Calculations on Na2Sc2PaSe6 (space group C2/m) with r²SCAN+rVV10 yield a formation energy of -1.8 eV per atom.

Calculations on Ag6SbAsS6 (space group R3) with DFT-r2SCAN yield a m_h* (ab plane) of 0.46 m_e and a m_h* (∥ c) of 1.1 m_e.

With DFT-r2SCAN, we obtain for cubic Sc₃TlB (space group Pm3̄m) an average Sc Bader charge of 1.53 e, an average Tl Bader charge of -2.11 e and an average B Bader charge of -2.48 e.

With DFT-r2SCAN, we obtain for Sc2MgAu4In (space group R-3m) a CIE 1976 lightness of 76, a CIE a* of 6, a b* (CIELAB color) of 5 and a CIELAB chroma of 8.

With DFT-r2SCAN, we obtain for NiRuP (space group F-43m) an interband part of Im ε(ω) at a photon energy of 0.5 eV of 18, an interband part of Im ε(ω) at a photon energy of 0.75 eV of 19, an interband part of Im ε(ω) at a photon energy of 1 eV of 36, an interband part of Im ε(ω) at a photon energy of 1.25 eV of 31, an interband part of Im ε(ω) at a photon energy of 1.5 eV of 24 and an interband part of Im ε(ω) at a photon energy of 2 eV of 16.

Calculations on orthorhombic MnAu₄ (space group Immm) with DFT-r2SCAN yield a volume of 17 Å^3/atom.

Calculations on PbAs2O6 (space group P-31m) with DFT-r2SCAN yield a band-gap shift per unit pressure of 1.7 meV/GPa, a theoretical volume deformation potential of the band gap a_V of -0.20 eV, a theoretical volume deformation potential of the minimum direct band gap of -0.17 eV and a bulk modulus B of 122 GPa.

With DFT-HSE06, we obtain for KCe2Te4Se2 (space group C2/m) a theoretical electronic band gap of 0.0 eV.